formula  symmetry  functional  average distance from the Hf site to its 6 nearest neighbors [Å]
HfSnS2Se2  Cm, no. 8  r²SCAN+D3(BJ)  2.621
yavapaiite-type BaHfP2O8  -  HSE06  2.061
HfPtS2Se2  C2/m, no. 12  r²SCAN+rVV10  2.615
GeHfO4  P21/c, no. 14  r²SCAN  2.076